Simulation summary

At the (RPA+rSE)@PBEsol//r2SCAN+rVV10 level, the reaction H(surface) + HF(g) → F(surface) + H2(g) on partially F-substituted Ge(100)-(2×1):H (one H per dimer atom, 4.7 H nm⁻² exchanged for F) (1.28 nm² cell) (remark: r2SCAN+rVV10 missed its lab check on metals) shows an avg. reaction energy, zero to current coverage of -0.52 eV.